R-3m RbErO2 (10-14) grown on Fd-3m La2Hf2O7 (110) was studied in r²SCAN+rVV10, where its ideal work of separation equals 1.14 J/m2, its shortest distance across the interface equals 2.01 Å and its interface dipole potential step ΔV equals -0.745 eV.